1. gaseous Mg(EtCp)F, name: (ethylcyclopentadienyl)fluoromagnesium: PBE0-D3(BJ)//ωB97X-D3(BJ) (remark: not checked against measurements) vertical ionization energy 8.68 eV, adiabatic ionization energy 8.31 eV, adiabatic electron affinity EA_ad 0.26 eV, first VDE of the corresponding monoanion 1.02 eV